Computed values

CoNi2Ga (space group P4/mmm); HSEsol; net moment 0.69 μB/atom